{"compound": "Mg3BeC2", "space_group": "Pn-3m", "method": "PBEsol", "double refraction (ne − no)": 0.000}
{"compound": "Li4Mg4BiAs3", "space_group": "P-43m", "method": "PBEsol", "double refraction (ne − no)": 0.000}
{"compound": "aluminum antimonide", "method": "PBEsol", "double refraction (ne − no)": 0.000}
{"compound": "Au₃TaSe₄", "space_group": "P4̄3m", "method": "PBEsol", "double refraction (ne − no)": 0.000}
{"compound": "Li₄Hf₃TiRh₄Pb₄", "space_group": "P4̄3m", "method": "EV93", "double refraction (ne − no)": 0.000}
{"compound": "Cd₄SeS₃", "space_group": "P4̄3m", "method": "LDA", "double refraction (ne − no)": 0.000}
{"compound": "V4Co4SiGe3", "space_group": "P-43m", "method": "PBEsol", "double refraction (ne − no)": 0.000}
{"compound": "zinc-blende AlP", "space_group": "F-43m", "method": "SOGGA11", "double refraction (ne − no)": 0.000}